Calculations on SiF2N(CH3)2 adsorbed on Si-terminated IrSi(011) (axes b < a < c) with rev-vdW-DF2 yield a Bader net charge Q_ads of 0.20 e, a ΔΦ_ads at an area of 1.57 nm² per adsorbate of -0.43 eV and an upper end of the adsorbate's harmonic vibrational spectrum of 3031 cm^-1.
With r2SCAN meta-GGA, we obtain for a Ga vacancy near the interface of Al2O3 on GaN(0001) (6.1 Å into the GaN from interface 1, the Ga face, (0001), of GaN against Al2O3, at a site bonded to 4 N) (remark: one site in one model; one charge is only metastable; the defect moves or rebonds away from this site; a broken-symmetry spin state; the same calculation in HSE06 missed its lab check) an E_t − E_v (+2/+1), GaN of -0.04 eV.
Calculations on the gas-phase dissociative electron attachment e⁻ + HiPr-amd → (CH3)2CHNHC(CH3)NC(CH3)2 + H⁻ (parent molecule: N,N'-diisopropylacetamidine) with PBE0-D3(BJ)//ωB97X-D3(BJ) (remark: not checked against measurements) yield a minimum energy thermochemically required for the reaction at 0 K of 2.90 eV.
Calculations on Cr(CO)6-adsorbed hydroxylated m-ZrO2 (-111) surface, 4.5 bridging OH groups/nm² (coverage 0.75 per nm², intact) with r2SCAN+rVV10 (remark: not checked against measurements) yield a binding energy to the surface (negative if bound) of -0.72 eV.